PdNdSb₂ (P4/nmm), Pt-on-Pd substitution, x_Pt = 25% | PBEsol | DOS within ~0.4 eV of EF: 1.887 states/eV per atom | spin polarisation in the vicinity of the Fermi level: 68.24 % | largest single-site spin moment (m_max): 3.253 μB
AuCo₂S₄ (I4₁/amd) | r²SCAN | DOS within ~0.4 eV of EF: 0.423 states/eV per atom
Zr2V3Ir (P63/mmc) | HSE12s | calculated Eg: 0.0 eV
CsRbCd2Sb2 (P-3m1), Bi substituting for Sb, 1 in 8 | r²SCAN | cell length a: 4.877 angstrom | c: 11.49 angstrom | mean distance between the dopant and its 3 nearest neighbours: 2.866 angstrom | ΔV_atom/V_atom: 0.723 %
Ba2Pd6SiP (R-3m), neutral Si-on-Pd antisite, 30-atom cell, from the pure elements | r2SCAN-L (remark: doubtful: it includes the strain energy of another functional's geometry) | defect formation enthalpy ΔHf: 1.1 eV
HfNi2Si2 (I4/mmm), (100) surface, 3.7 Å film | r²SCAN | E_surf: 2.2 J m⁻²
W₉Nb₃S₁₆Cl₂Te₆ (P3), near configuration | r2SCAN+D3(BJ) | d_min(Cl–Cl): 3.292 angstrom
Co5Ni2Ge4 (P3m1), neutral Ge-on-Co antisite (next to 1 Co, 6 Ge and 4 Ni), 33-atom cell, from the pure elements | PBEsol | defect formation enthalpy ΔHf: -0.2 eV
PbMnTeO₆ (P312) | r2SCAN+rVV10 (remark: not the ground state; doubtful) | conduction-band effective mass: 0.91 m0
eulytite (Bi₄Si₃O₁₂), Re-on-Bi substitution, 1 out of 8 | HSE06 (remark: doubtful: the result may have an error that comes from the set-up or the analysis) | largest single-site spin moment (m_max): 1.217 μB
ordered GeSe₀.₄Te₀.₆ (Cm), neutral Ge-site vacancy (site 4 of 5), 30-atom cell, μi = μi(pure element) | WC (remark: doubtful: it includes the strain energy of another functional's geometry) | defect formation enthalpy ΔHf: 0.9 eV
ZnNbTi₂ (I4/mmm) | PBEsol | DOS within ~0.2 eV of EF: 1.064 states/eV per atom | mean carrier speed at the Fermi energy: 2.772 10⁵ m/s | G_VRH: 49.67 GPa | Young's modulus (Voigt–Reuss–Hill average): 132.8 GPa | C11: 176.2 GPa | C12: 135.3 GPa